Relaxed structures from a DFT study of these cases:
- C on O's site with added H near the interface of amorphous SiO2 on amorphous InGaZnO4
- C on O's site near the interface of amorphous SiO2 on amorphous InGaZnO4

They can include metastable forms and reference structures, such as a clean host or a free molecule. Learned potentials proposed many of the starting structures, and made any amorphous part.

A periodic cell (CGa20HIn20O149Si35Zn20, charge +7), relaxed in r2SCAN:
246
Lattice="11 0 0 0 11 0 0 0 26.3236" pbc="T T T"
O 4.697 10.109 0.007
Si 9.37 10.04 0.104
Zn 0.462 5.612 0.327
O 7.727 9.971 0.286
Zn 8.826 2.009 0.437
O 1.58 7.29 0.434
O 6.718 1.757 0.501
O 2.038 2.256 0.54
O 9.983 0.462 0.632
O 4.641 3.534 0.617
O 1.956 10.092 0.617
Ga 6.203 10.992 0.678
O 9.53 5.926 0.831
In 5.357 5.63 0.852
O 10.007 8.9 1.103
O 6.351 7.562 1.172
In 0.978 0.722 1.448
In 8.447 7.481 1.471
Ga 0.847 8.578 1.59
Zn 2.962 3.482 1.79
O 1.129 4.582 1.941
O 9.154 3.104 2.015
Zn 5.219 8.681 2.443
O 5.962 10.532 2.465
O 3.259 8.424 2.642
Ga 10.76 3.563 2.727
O 4.498 5.379 2.691
O 0.36 7.455 3.035
O 0.729 10.1 2.956
O 0.591 1.938 3.135
Zn 7.826 2.412 3.095
O 3.099 0.44 3.32
O 8.171 8.262 3.383
Zn 1.131 5.778 3.495
Ga 2.467 9.743 3.617
Zn 7.548 10.05 3.607
O 3.35 3.178 3.671
Zn 3.86 6.876 3.726
O 6.115 2.489 3.808
O 8.515 0.725 3.912
Ga 5.249 4.145 3.872
In 5.044 0.743 4.052
O 7.014 5.077 4.067
In 10.576 0.489 4.349
O 10.597 4.524 4.344
O 5.341 7.961 4.433
Ga 2.462 1.835 4.535
In 9.997 8.065 4.468
Zn 6.989 7.006 4.693
O 2.464 6.148 4.902
O 6.341 10.507 5.207
In 8.534 4.687 5.427
O 2.536 9.267 5.42
O 9.901 9.904 5.488
O 1.122 1.118 5.625
O 4.822 4.571 5.627
O 8.755 6.797 5.649
O 3.833 1.155 5.803
O 9.003 2.497 5.876
In 7.733 0.803 6.043
Zn 0.33 4.131 6.079
Ga 2.032 7.62 6.059
Zn 5.222 9.059 6.107
O 0.236 7.537 6.154
Ga 3.288 5.174 6.435
H 9.262 2.657 6.798
O 2.006 3.877 6.811
In 2.239 10.826 6.923
Ga 5.68 3.663 6.986
O 6.158 1.886 7.142
O 7.223 4.584 7.249
O 9.873 4.822 7.152
O 6.445 7.922 7.186
Zn 10.519 9.408 7.24
Ga 10.019 6.671 7.305
O 3.038 6.788 7.353
Ga 4.652 0.919 7.622
O 4.373 10.082 7.611
O 8.305 10.669 7.683
O 4.246 4.161 8.075
Ga 7.697 8.948 8.053
O 9.332 8.142 8.203
O 1.192 9.517 8.171
O 2.874 1.338 8.308
Ga 2.604 3.142 8.41
O 0.024 1.263 8.71
O 9.282 2.58 8.68
O 0.421 6.346 8.697
C 10.587 2.425 8.824
Ga 8.03 4.031 8.776
Zn 5.814 7.135 8.772
O 0.368 3.421 9.068
Zn 9.172 0.412 9.211
In 2.254 7.09 9.361
O 4.212 7.811 9.641
O 4.988 0.788 9.659
O 6.602 3.33 9.73
Ga 10.676 5.095 9.753
O 6.873 9.043 9.752
O 8.838 5.195 9.934
In 4.751 9.731 9.888
Zn 4.87 4.38 9.966
Zn 0.961 9.715 10.12
O 3.092 3.182 10.236
Ga 6.447 1.593 10.339
O 6.115 6.124 10.452
O 3.384 5.694 10.581
O 7.916 0.618 10.699
O 10.248 10.494 10.676
In 2.906 1.239 10.863
O 2.822 10.208 10.853
O 1.375 8.06 11.103
Ga 7.784 5.985 11.318
In 8.325 9.517 11.268
O 0.487 5.138 11.367
Ga 4.611 6.859 11.434
O 9.691 2.699 11.612
Zn 2.341 4.387 11.556
O 8.815 7.427 11.77
Ga 10.443 1.016 11.883
O 1.156 1.678 11.971
O 5.98 2.163 12.054
O 4.788 8.611 12.129
In 7.901 2.935 12.519
In 0.2 6.98 12.485
O 7.287 4.873 12.7
Zn 10.912 3.9 12.829
O 3.616 1.268 12.876
In 2.716 9.084 12.857
O 4.385 5.84 13.072
O 7.579 9.515 13.196
O 9.817 0.062 13.338
Si 5.138 1.552 13.376
O 2.179 4.381 13.456
O 2.112 7.078 13.554
O 10.152 5.572 13.672
O 10.434 8.505 13.675
Ga 5.73 9.173 13.734
O 5.846 0.154 13.755
Zn 8.529 7.88 13.783
O 1.325 10.398 13.792
Si 2.949 5.736 13.965
In 1.82 1.644 14.054
In 5.704 4.655 14.233
Si 10.779 10.006 14.159
Zn 7.783 0.175 14.306
O 10.881 2.615 14.257
O 8.248 2.074 14.358
O 5.238 2.724 14.432
O 6.545 7.608 14.491
O 4.021 9.23 14.605
Si 9.562 2.602 15.217
Si 9.816 5.552 15.273
O 3.561 5.582 15.46
O 8.717 6.773 15.516
O 9.189 4.114 15.633
O 10.334 10.132 15.705
Si 7.063 6.794 15.83
O 2.289 2.006 15.932
O 6.569 5.293 15.869
O 0.156 5.801 16.101
Si 4.023 9.67 16.211
O 5.412 10.501 16.327
O 9.801 1.605 16.437
O 7.913 10.827 16.445
O 2.729 10.525 16.599
Si 9.529 0.046 16.776
O 4.451 3.692 17.008
Si 3.64 5.072 17.05
Si 2.482 1.038 17.201
O 6.667 7.563 17.167
O 4.168 8.408 17.177
Si 6.505 0.151 17.314
O 6.293 1.745 17.402
O 2.128 4.924 17.588
Si 0.635 5.553 17.635
Si 4.98 2.525 17.989
O 4.524 6.058 17.98
Si 5.244 7.497 17.98
O 3.783 1.437 18.093
O 1.194 1.051 18.161
O 0.674 7.017 18.303
O 9.929 10.739 18.282
O 10.58 4.581 18.393
O 6.516 10.472 18.767
Si 10.913 0.781 19.096
O 10.001 2.108 19.294
O 5.399 3.139 19.426
O 5.697 8.038 19.434
Si 10.31 3.637 19.69
O 2.682 8.095 19.686
Si 1.207 7.42 19.765
Si 5.907 9.568 19.969
O 3.154 4.131 20.329
O 4.41 9.977 20.442
O 0.373 0.138 20.487
O 0.214 8.487 20.459
O 0.663 3.544 20.553
O 9.104 4.242 20.635
Si 4.711 3.905 20.658
O 1.316 6.077 20.659
O 5.333 5.388 20.921
Si 1.776 4.581 21.017
Si 3.375 8.843 20.954
O 6.829 9.685 21.282
Si 0.661 9.791 21.318
O 2.211 9.615 21.766
O 4.065 7.672 21.874
O 4.866 3.047 22.034
Si 5.013 6.396 22.136
Si 8.78 3.998 22.192
O 7.449 3.146 22.468
O 1.927 4.508 22.626
O 6.441 6.963 22.643
O 6.089 0.852 22.678
O 10.828 9.862 22.684
Si 6.776 10.398 22.742
Si 6.066 2.429 22.91
O 10.096 3.327 22.855
O 8.9 8.055 22.974
O 8.559 5.394 23.13
O 8.329 10.643 23.164
Si 7.873 6.886 23.328
O 4.351 5.493 23.358
Si 9.46 9.53 23.396
Si 2.923 4.856 23.811
O 6.032 9.524 23.874
Si 10.534 3.213 24.395
O 5.795 2.707 24.518
O 0.709 2.122 24.622
O 3.005 3.474 24.705
O 2.254 6.061 24.709
O 2.886 8.832 24.935
O 2.929 0.673 25.024
O 7.591 6.91 24.972
O 9.814 9.56 24.985
O 10.846 4.673 25.075
Si 2.221 2.152 25.224
O 9.093 2.906 25.155
In 5.944 8.296 25.412
In 8.692 5.041 25.472
Si 2.734 7.332 25.568
Si 3.118 10.229 25.758
O 4.293 7.012 26.013
Si 5.936 3.045 26.071
O 6.863 4.402 26.313

A periodic cell (CGa20HIn20O149Si35Zn20, charge +5), relaxed in r2SCAN:
246
Lattice="11 0 0 0 11 0 0 0 26.3236" pbc="T T T"
O 6.876 4.483 0.056
O 4.676 10.222 0.052
O 7.538 9.898 0.18
Si 9.197 10.147 0.196
O 6.661 1.838 0.433
Zn 0.399 5.751 0.429
O 1.516 7.424 0.398
O 4.613 3.707 0.503
O 2.162 2.368 0.648
Ga 6.2 0.106 0.75
Zn 8.772 2.148 0.658
O 1.974 10.257 0.661
In 5.341 5.754 0.832
O 9.477 6.021 0.949
O 9.523 0.467 1.034
O 9.905 8.927 1.06
O 6.326 7.616 1.292
Ga 0.754 8.782 1.492
In 8.394 7.54 1.713
Zn 3.118 3.726 1.828
O 1.151 4.619 2.005
In 2.024 0.891 2.078
O 9.15 3.17 2.291
Zn 5.129 8.91 2.484
O 6.067 10.663 2.526
O 3.287 8.16 2.611
O 4.428 5.275 2.668
Ga 10.842 3.524 2.794
O 0.333 7.552 2.961
O 0.887 10.117 2.955
O 3.44 10.861 3.232
O 6.009 2.645 3.27
Zn 1.33 5.995 3.345
O 0.622 1.932 3.423
O 3.195 2.492 3.371
Zn 7.877 2.462 3.514
O 8.241 8.517 3.547
Ga 2.498 9.388 3.698
Ga 5.63 4.359 3.779
Zn 4.094 6.834 3.826
O 7.073 5.506 3.945
Zn 7.452 10.254 3.878
In 10.511 0.267 4.069
In 4.9 1.054 4.052
O 8.578 0.857 4.381
O 10.567 4.556 4.399
O 5.354 8.176 4.464
In 10.069 7.978 4.565
O 2.562 6.153 4.806
Zn 7.008 7.331 4.915
Ga 2.288 2.305 4.976
H 0.275 4.345 5.068
In 8.584 4.869 5.325
O 6.239 10.903 5.328
O 4.727 4.393 5.427
O 2.493 9.068 5.504
O 10.34 9.787 5.474
O 7.409 3.167 5.598
O 8.706 6.887 5.749
O 3.628 1.258 5.834
O 1.009 0.952 5.899
O 1.7 3.727 5.956
O 0.227 7.121 6.131
Ga 1.993 7.409 6.129
Zn 5.273 9.309 6.108
Ga 3.114 4.887 6.315
In 7.665 1.165 6.43
Ga 5.799 3.673 6.734
C 0.148 1.367 6.811
O 6.431 8.056 7.141
In 2.257 10.481 7.083
Zn 10.489 3.156 7.306
O 9.464 4.806 7.292
O 2.964 6.467 7.343
O 5.927 1.974 7.444
Zn 10.411 9.495 7.38
Ga 10.069 6.596 7.502
O 4.32 10.155 7.611
O 10.933 0.549 7.741
Ga 4.411 1.035 7.679
O 8.384 10.623 7.66
O 6.582 5 7.756
O 3.836 3.901 7.857
O 8.694 2.403 8.094
Ga 7.687 8.962 8.115
O 1.284 9.041 8.225
O 9.329 8.125 8.26
O 2.651 1.215 8.392
Zn 5.796 6.754 8.465
Ga 2.384 3.039 8.664
Ga 7.927 4.015 8.68
O 0.351 6.216 8.841
O 0.617 3.385 8.914
Zn 9.158 0.809 9.121
In 2.249 7.031 9.308
O 4.303 7.692 9.447
O 4.916 0.679 9.74
Zn 4.843 4.278 9.704
Ga 10.778 4.766 9.829
O 6.959 9.213 9.807
O 6.576 3.346 9.882
In 4.819 9.589 9.877
O 8.915 4.949 9.975
Zn 0.985 9.638 10.104
Ga 6.358 1.578 10.307
O 3.272 3.057 10.343
O 6.264 6.203 10.43
O 10.334 10.664 10.409
O 3.482 5.615 10.486
O 7.96 0.805 10.737
O 2.843 10.093 10.84
In 3.046 1.115 10.96
O 1.391 8.004 11.096
Ga 7.902 5.932 11.243
In 8.476 9.641 11.211
Ga 4.728 6.766 11.329
O 0.633 5.054 11.404
O 9.892 2.73 11.51
Zn 2.501 4.336 11.577
Ga 10.592 1.044 11.748
O 8.944 7.395 11.713
O 1.293 1.634 11.997
O 5.97 2.078 12.093
O 4.798 8.531 12.057
In 7.993 2.812 12.208
In 0.188 6.917 12.41
O 7.443 4.763 12.629
In 2.721 8.976 12.807
Zn 0.057 3.869 12.871
O 3.668 1.109 12.989
O 4.452 5.768 13.041
O 7.616 9.484 13.085
O 9.882 10.928 13.061
Si 5.189 1.476 13.431
O 2.28 4.295 13.48
O 2.149 6.991 13.491
Ga 5.743 9.134 13.645
O 10.218 5.524 13.658
Zn 8.549 7.844 13.684
O 10.476 8.43 13.695
O 5.9 0.074 13.799
O 1.355 10.335 13.778
Si 3.02 5.687 13.946
In 5.863 4.518 14.048
In 1.868 1.566 14.082
Si 10.793 9.965 14.054
Zn 7.832 0.124 14.2
O 8.309 2.003 14.151
O 10.91 2.532 14.237
O 6.571 7.618 14.417
O 5.252 2.656 14.486
O 4.031 9.19 14.558
Si 9.534 2.565 15.107
Si 9.793 5.505 15.225
O 8.687 6.718 15.44
O 9.126 4.069 15.517
O 3.517 5.635 15.478
O 10.248 10.23 15.556
Si 7.03 6.761 15.742
O 6.476 5.284 15.758
O 2.228 1.978 15.974
O 0.084 5.724 16.133
Si 4.007 9.639 16.157
O 5.357 10.514 16.318
O 9.704 1.645 16.404
O 7.865 10.824 16.405
O 2.709 10.49 16.57
Si 9.475 0.076 16.705
O 4.385 3.68 17.002
Si 3.62 5.087 17.029
O 6.658 7.52 17.097
O 4.162 8.382 17.134
Si 2.47 0.991 17.213
Si 6.466 0.165 17.272
O 6.266 1.76 17.369
O 2.114 4.959 17.607
Si 0.599 5.524 17.654
Si 5.248 7.48 17.932
Si 4.948 2.524 17.966
O 4.528 6.043 17.974
O 3.778 1.403 18.089
O 1.203 0.982 18.206
O 9.913 10.732 18.194
O 0.578 7.003 18.306
O 10.596 4.529 18.453
O 6.485 10.497 18.732
Si 10.879 0.73 19.08
O 9.997 2.072 19.312
O 5.379 3.146 19.399
O 5.704 8.053 19.375
Si 10.325 3.59 19.75
O 2.607 8.067 19.667
Si 1.137 7.382 19.764
Si 5.859 9.587 19.919
O 3.134 4.104 20.324
O 4.34 9.962 20.352
O 0.267 0.052 20.477
O 0.153 8.417 20.519
O 0.667 3.472 20.631
Si 4.699 3.915 20.634
O 1.262 6.017 20.614
O 9.147 4.222 20.709
O 5.297 5.407 20.888
Si 3.327 8.829 20.91
Si 1.768 4.553 21.035
O 6.748 9.748 21.246
Si 0.603 9.743 21.347
O 2.171 9.599 21.738
O 4.056 7.684 21.826
O 4.882 3.068 22.006
Si 5.021 6.422 22.112
Si 8.796 4.034 22.271
O 7.467 3.162 22.481
O 6.476 6.986 22.536
O 1.948 4.586 22.636
O 6.051 0.89 22.741
O 10.818 9.845 22.739
Si 6.733 10.426 22.727
Si 6.066 2.477 22.921
O 10.082 3.38 23.004
O 8.3 10.693 23.072
O 8.552 5.451 23.163
O 8.884 8.121 23.157
O 4.374 5.536 23.353
Si 7.83 6.933 23.364
Si 9.431 9.633 23.475
Si 2.933 4.935 23.834
O 6.026 9.486 23.82
O 5.79 2.861 24.491
Si 10.514 3.312 24.554
O 2.964 3.563 24.731
O 2.287 6.173 24.699
O 0.687 2.233 24.795
O 2.839 8.959 24.944
O 2.94 0.789 25.047
O 7.466 6.915 24.984
O 9.76 9.903 25.044
O 10.828 4.81 25.16
Si 2.22 2.245 25.332
O 9.1 3.021 25.351
In 6.01 8.467 25.529
In 8.67 5.164 25.561
Si 2.723 7.452 25.572
Si 3.101 10.339 25.78
O 4.281 7.167 26.034
Si 5.935 3.153 26.056

A periodic cell (CGa20HIn20O149Si35Zn20, charge +7), relaxed in r2SCAN:
246
Lattice="11 0 0 0 11 0 0 0 26.3236" pbc="T T T"
O 6.949 4.431 0.021
O 4.737 10.141 0.023
O 1.575 7.358 0.323
O 7.638 9.829 0.258
Si 9.282 10.118 0.262
O 6.766 1.776 0.407
O 4.704 3.619 0.508
Zn 0.491 5.67 0.453
Zn 8.883 2.042 0.647
O 2.207 2.322 0.616
O 2.043 10.205 0.574
Ga 6.255 0.05 0.689
In 5.377 5.689 0.767
O 9.557 5.952 1.008
O 10.015 8.82 0.958
O 6.31 7.571 1.249
O 9.572 0.356 1.283
Ga 0.867 8.739 1.376
In 8.386 7.524 1.528
Zn 3.14 3.692 1.798
In 2.081 0.829 2.012
O 1.205 4.563 2.034
O 9.25 2.999 2.313
Zn 5.065 8.912 2.361
O 3.28 8.155 2.487
O 6 10.657 2.471
O 4.43 5.234 2.609
O 0.85 10.157 2.785
Ga 10.884 3.514 2.877
O 0.604 7.678 3.062
O 3.228 2.41 3.33
O 5.982 2.595 3.311
O 3.363 10.762 3.261
Zn 7.832 2.442 3.416
O 8.288 8.551 3.376
Zn 1.118 5.886 3.488
O 0.675 1.872 3.555
Ga 2.355 9.269 3.608
In 10.307 0.243 3.669
Ga 5.607 4.328 3.727
Zn 4.021 6.819 3.685
Zn 7.349 10.187 3.81
O 7.109 5.394 3.871
In 4.839 0.977 3.986
O 8.456 0.813 4.302
O 10.66 4.614 4.366
O 5.357 8.106 4.369
In 10.094 8.107 4.461
Zn 7.029 7.261 4.64
Ga 2.169 2.156 4.849
O 2.581 6.144 4.799
In 8.716 4.83 5.169
O 10.406 9.947 5.349
O 6.157 10.849 5.298
H 0.936 4.151 5.357
O 4.745 4.346 5.402
O 2.485 9.013 5.43
O 7.46 3.147 5.645
O 8.7 6.951 5.551
O 1.785 3.756 5.718
O 3.434 1.102 5.82
Zn 5.248 9.188 6.026
O 0.167 7.158 6.06
Ga 1.931 7.391 6.071
Ga 3.178 4.929 6.249
In 7.615 1.117 6.322
O 0.824 1.242 6.303
Ga 5.885 3.645 6.652
In 2.246 10.44 6.946
O 6.394 8.037 7.164
O 9.045 5.024 7.254
O 2.855 6.457 7.339
Ga 9.818 6.715 7.259
Zn 10.298 9.742 7.289
O 5.876 1.933 7.402
C 0.379 1.549 7.454
Ga 4.421 0.898 7.617
O 4.316 10.046 7.573
O 8.327 10.711 7.681
O 3.694 3.916 7.82
O 6.26 4.975 7.876
O 0.648 2.756 7.982
O 10.755 0.717 8.147
Ga 7.623 9.013 8.084
O 1.116 9.182 8.139
O 9.303 8.217 8.218
O 8.736 2.655 8.345
O 2.688 1.044 8.432
Zn 10.255 4.04 8.397
Zn 5.667 6.821 8.476
Ga 2.447 2.86 8.559
O 0.091 5.92 8.672
Ga 7.684 4.125 8.768
In 2.079 6.871 9.247
Zn 9.006 0.979 9.258
O 4.099 7.668 9.499
Zn 4.704 4.376 9.657
O 4.773 0.606 9.793
O 6.857 9.166 9.766
O 6.366 3.341 9.934
In 4.727 9.534 9.874
O 8.706 5.113 10.001
Zn 0.785 9.519 10.08
Ga 6.18 1.572 10.326
O 2.916 3.012 10.335
Ga 10.219 6.336 10.308
O 6.034 6.173 10.444
O 3.288 5.593 10.531
O 10.18 10.566 10.604
O 0.671 7.641 10.72
O 7.756 0.752 10.768
In 2.876 1.005 10.921
O 2.598 9.933 10.921
In 8.341 9.576 11.17
Ga 7.594 5.826 11.331
O 0.291 5.147 11.368
Ga 4.548 6.808 11.356
O 9.708 2.545 11.488
Zn 2.156 4.348 11.527
O 8.85 7.258 11.485
Ga 10.502 0.933 11.903
O 1.215 1.552 12.072
O 5.772 2.029 12.11
O 4.841 8.605 12.057
In 7.828 2.649 12.263
Zn 10.591 3.909 12.669
O 7.32 4.618 12.691
In 0.583 6.755 12.813
O 3.597 0.723 12.99
O 4.531 5.786 13.032
In 2.97 9.439 13.033
O 7.736 9.395 13.119
Si 5.079 1.318 13.432
O 2.06 4.834 13.398
O 2.462 7.365 13.448
O 9.872 10.993 13.383
Zn 8.671 7.675 13.623
O 10.534 8.402 13.59
Ga 5.893 9.045 13.649
O 10.058 5.605 13.726
O 5.99 0.027 13.778
Si 3.148 5.923 13.929
O 1.321 10.357 13.971
O 10.845 2.68 14.128
In 1.709 1.542 14.157
In 5.76 4.369 14.171
Si 10.782 9.882 14.197
Zn 7.896 0.095 14.307
O 8.23 2.057 14.253
O 6.681 7.445 14.274
O 4.928 2.545 14.436
O 4.252 9.173 14.691
Si 9.55 2.57 15.122
Si 9.789 5.501 15.347
O 3.602 5.745 15.457
O 8.709 6.717 15.589
O 9.198 4.041 15.683
Si 7.05 6.715 15.712
O 10.25 9.937 15.72
O 6.535 5.222 15.764
O 2.176 2.107 15.979
O 0.146 5.802 16.13
O 9.935 1.5 16.253
Si 4.132 9.745 16.252
O 5.472 10.615 16.392
O 2.825 10.651 16.473
O 7.952 10.885 16.467
Si 9.579 -0.001 16.758
O 4.48 3.777 16.936
O 6.57 7.602 16.944
Si 3.68 5.167 17.02
Si 2.524 1.107 17.203
O 4.159 8.55 17.305
Si 6.573 0.262 17.353
O 6.362 1.86 17.386
O 2.175 4.995 17.563
Si 0.671 5.587 17.66
Si 5.033 2.639 17.945
Si 5.279 7.568 17.947
O 3.839 1.544 18.049
O 4.56 6.131 17.972
O 1.292 0.992 18.225
O 0.692 7.049 18.34
O 9.996 10.761 18.266
O 10.66 4.59 18.437
O 6.587 10.6 18.811
Si 10.971 0.776 19.125
O 10.079 2.123 19.288
O 5.461 3.288 19.358
O 5.872 8.094 19.352
Si 10.419 3.637 19.736
Si 1.216 7.415 19.823
O 2.714 8.038 19.757
Si 5.973 9.613 19.951
O 3.256 4.287 20.3
O 4.446 9.961 20.367
O 0.362 0.126 20.535
O 0.252 8.492 20.545
O 0.8 3.488 20.552
Si 4.81 4.029 20.628
O 9.267 4.274 20.722
O 1.264 6.05 20.684
O 5.471 5.488 20.938
Si 1.854 4.592 21.019
Si 3.434 8.85 20.968
O 6.85 9.707 21.29
Si 0.709 9.804 21.393
O 2.281 9.648 21.772
O 4.191 7.733 21.903
O 4.964 3.12 21.965
Si 5.142 6.458 22.185
Si 8.894 4.085 22.278
O 7.535 3.261 22.489
O 6.169 0.938 22.621
O 2.039 4.499 22.614
O 6.56 7.034 22.734
Si 6.855 10.481 22.721
O 10.943 9.884 22.803
Si 6.149 2.514 22.873
O 10.154 3.376 23.004
O 8.425 10.767 23.034
O 8.692 5.501 23.199
O 8.987 8.205 23.305
O 4.454 5.517 23.36
Si 7.977 6.971 23.468
Si 9.542 9.738 23.53
Si 3.012 4.89 23.805
O 6.162 9.641 23.907
O 5.857 2.805 24.465
Si 10.604 3.244 24.542
O 2.318 6.132 24.619
O 0.787 2.169 24.736
O 3.052 3.539 24.735
O 2.915 8.908 24.871
O 3.051 0.757 25.015
O 7.63 6.921 25.1
O 9.834 10.152 25.092
O 10.907 4.728 25.194
Si 2.309 2.204 25.294
O 9.206 2.913 25.359
Si 2.773 7.398 25.489
In 6.034 8.405 25.457
In 8.779 5.081 25.595
Si 3.178 10.288 25.706
O 4.333 7.096 25.947
Si 6.018 3.089 26.027

A periodic cell (CGa20HIn20O149Si35Zn20, charge +7), relaxed in r2SCAN:
246
Lattice="11 0 0 0 11 0 0 0 26.3236" pbc="T T T"
O 4.434 10.246 0.077
O 6.944 4.366 0.175
Zn 0.848 5.565 0.18
Si 9.271 9.927 0.226
O 6.614 1.742 0.333
O 7.606 9.853 0.251
Zn 8.659 1.928 0.498
O 2.212 2.32 0.461
O 4.604 3.748 0.514
O 1.704 7.347 0.539
O 1.804 10.137 0.471
Ga 6.133 10.982 0.49
In 5.46 5.734 0.925
O 9.677 0.323 1.016
O 6.894 7.237 1.037
O 9.973 8.705 1.056
O 9.628 5.49 1.391
In 1.51 0.827 1.64
Ga 0.912 8.629 1.749
Zn 3.038 3.679 1.766
O 1.207 4.648 1.913
Zn 4.084 9.668 1.97
In 8.716 7.281 2.058
O 9.144 2.717 2.265
O 5.752 10.74 2.294
Ga 10.456 4.015 2.44
O 4.385 5.627 2.688
O 2.703 8.607 2.825
O 3.158 0.217 2.856
O 0.584 10.227 2.928
O 0.544 2.048 3.128
O 5.896 3.009 3.088
O 0.017 7.514 3.115
In 9.926 0.655 3.222
Zn 7.662 2.589 3.471
O 3.272 2.854 3.543
Zn 1.048 5.914 3.461
In 4.787 1.317 3.596
O 8.233 8.622 3.644
Zn 3.89 7.258 3.685
Zn 6.83 9.99 3.732
Ga 5.516 4.665 3.79
O 7.102 5.649 4.002
Ga 2.171 10.128 4.045
O 8.063 0.732 4.058
O 10.505 4.673 4.186
Ga 1.828 2.285 4.495
O 5.345 8.305 4.451
In 9.991 8.357 4.747
O 2.435 6.231 4.778
O 5.717 0.098 5.101
Zn 6.932 7.372 5.093
In 8.692 4.921 5.231
O 10.268 10.514 5.227
O 2.059 0.643 5.294
H 0.797 4.187 5.353
O 7.404 3.213 5.511
O 4.733 4.613 5.469
O 2.622 9.149 5.592
O 1.554 3.7 5.775
O 8.792 6.966 5.815
O 10.283 1.615 5.888
C 10.509 0.385 6.142
In 7.384 1.111 6.132
Ga 1.967 7.509 6.076
Zn 5.035 9.371 6.06
Ga 3.064 4.957 6.254
O 0.185 7.799 6.387
Ga 5.867 3.768 6.627
O 6.381 8.099 7.086
O 5.725 2.026 7.192
O 9.492 4.813 7.207
In 2.257 10.579 7.164
O 10.985 0.029 7.29
Zn 10.322 3.005 7.343
O 2.844 6.514 7.311
Ga 9.94 6.641 7.443
O 8.114 10.72 7.492
O 4.36 10.246 7.677
O 3.63 3.961 7.783
O 6.558 5.021 7.78
Ga 4.563 1.021 8.097
O 8.613 2.41 8.114
Ga 7.598 9.05 8.089
Zn 10.724 9.18 8.093
O 2.72 1.283 8.319
O 9.194 8.139 8.355
Zn 5.825 6.81 8.482
O 1.586 9.115 8.536
Ga 2.297 3.051 8.66
Ga 7.86 4.003 8.732
O 0.518 3.362 8.83
O 0.295 6.309 8.774
Zn 9.016 0.728 8.982
In 2.262 7.096 9.307
O 4.335 7.728 9.476
Zn 4.766 4.282 9.586
Ga 10.755 4.829 9.744
O 6.445 3.301 9.789
O 6.976 9.253 9.838
O 5.011 0.716 9.913
O 8.892 4.968 9.959
In 4.872 9.574 10.082
O 10.46 10.769 10.154
O 3.217 3.069 10.31
O 3.495 5.627 10.436
O 6.305 6.231 10.423
Zn 1.158 9.773 10.379
Ga 6.508 1.617 10.475
O 8.06 0.717 10.713
In 3.106 1.206 11.132
O 2.986 10.171 11.074
O 1.474 8.03 11.191
O 0.627 5.061 11.331
Ga 7.924 5.966 11.261
Ga 4.759 6.737 11.321
In 8.496 9.645 11.307
Ga 10.569 1.073 11.593
O 9.847 2.76 11.613
Zn 2.507 4.394 11.554
O 8.967 7.433 11.744
O 1.271 1.621 12.024
O 4.865 8.485 12.13
O 6.145 2.104 12.214
In 0.231 6.898 12.432
In 8.075 2.939 12.579
O 7.43 4.874 12.705
O 9.99 10.732 12.763
Zn 0.137 3.836 12.869
O 4.442 5.755 13.011
In 2.795 8.93 12.965
O 3.742 1.382 13.098
O 7.649 9.495 13.226
Si 5.295 1.554 13.549
O 2.262 4.315 13.458
O 2.164 6.986 13.599
O 10.261 5.485 13.652
Zn 8.604 7.821 13.743
Ga 5.817 9.081 13.724
O 10.541 8.376 13.762
O 1.397 10.329 13.824
O 5.875 0.082 13.865
Si 3.039 5.665 13.965
Si 10.815 9.944 13.966
In 1.87 1.525 14.152
In 5.835 4.671 14.191
O 8.472 1.851 14.302
O 0.003 2.533 14.314
Zn 7.751 0.069 14.468
O 6.641 7.54 14.486
O 5.555 2.713 14.592
O 4.145 9.151 14.662
Si 9.662 2.53 15.229
Si 9.885 5.478 15.238
O 3.691 5.548 15.447
O 10.153 10.361 15.385
O 9.191 4.044 15.518
O 8.805 6.707 15.498
Si 7.16 6.754 15.845
O 6.62 5.273 15.897
O 2.434 1.994 15.982
O 0.209 5.668 16.104
Si 4.143 9.639 16.259
O 5.497 10.511 16.434
O 9.847 1.653 16.548
O 2.84 10.502 16.601
O 7.96 10.829 16.572
Si 9.587 0.071 16.741
O 4.514 3.673 17.04
Si 3.765 5.085 17.053
Si 2.639 1.012 17.233
O 6.789 7.564 17.171
O 4.278 8.395 17.249
Si 6.564 0.168 17.447
O 6.408 1.768 17.517
O 2.253 5.013 17.599
Si 0.709 5.491 17.64
Si 5.072 2.55 18.045
O 4.679 6.04 17.991
Si 5.383 7.486 18.015
O 3.927 1.405 18.14
O 10.174 10.602 18.14
O 1.37 1.009 18.203
O 0.589 6.955 18.317
O 10.772 4.402 18.383
O 6.561 10.503 18.908
Si 0.07 0.649 19.055
O 10.148 1.95 19.28
O 5.426 3.225 19.468
O 5.82 8.032 19.475
Si 10.467 3.473 19.68
O 2.608 7.978 19.725
Si 1.106 7.355 19.79
Si 5.883 9.565 20.049
O 3.215 4.324 20.429
O 4.328 9.906 20.353
O 0.475 0.018 20.46
O 9.189 4.03 20.519
O 0.15 8.424 20.537
O 0.776 3.433 20.638
Si 4.766 3.996 20.708
O 1.141 6.003 20.663
Si 3.345 8.762 20.942
O 5.496 5.422 21.032
Si 1.776 4.598 21.089
Si 0.665 9.719 21.375
O 6.653 9.701 21.459
O 2.207 9.493 21.824
O 4.133 7.666 21.863
O 4.863 3.074 22.043
Si 8.802 3.994 22.072
Si 5.109 6.443 22.22
O 7.464 3.163 22.409
O 8.65 5.519 22.632
O 1.919 4.684 22.706
O 10.852 9.937 22.74
O 6.043 0.911 22.867
Si 6.081 2.511 22.932
O 10.04 3.368 22.923
O 6.473 7.06 22.856
Si 6.745 10.459 22.895
O 8.916 8.184 23.009
O 8.33 10.742 23.143
Si 8.039 6.862 23.219
O 4.396 5.55 23.417
Si 9.468 9.653 23.451
Si 3.004 4.859 23.855
O 6.121 9.649 24.168
Si 10.492 3.308 24.449
O 5.839 2.973 24.487
O 3.08 3.399 24.573
O 0.685 2.248 24.663
O 2.797 0.65 24.827
O 7.95 6.72 24.874
O 2.828 8.787 24.866
O 2.439 5.946 24.994
Si 2.226 2.158 25.143
O 10.794 4.814 25.093
O 9.779 9.779 25.05
O 9.156 2.973 25.356
In 6.459 8.166 25.483
Si 2.955 10.235 25.601
Si 2.883 7.374 25.679
In 8.769 5.072 25.833
Si 5.924 3.147 26.067
O 4.46 7.234 26.14
